First-principles data

Q: What does r2SCAN+rVV10 give for vanadium (V, which isn't a vacancy) on As's site in As2Se3 (C2/m) (on the 4i site with 6 Se neighbours at a mean 2.68 Å)?
A: The r_min(V–Se), charge state q = +1 is 2.46 Å, the magnitude of the V displacement from its lattice site for defect charge +1 is 0.08 Å, the r_min(V–Se), charge state q = 0 is 2.58 Å, the magnitude of the V displacement from its lattice site for defect charge 0 is 0.14 Å, the r_min(V–Se), charge state q = -1 is 2.61 Å and the magnitude of the V displacement from its lattice site for defect charge -1 is 0.15 Å.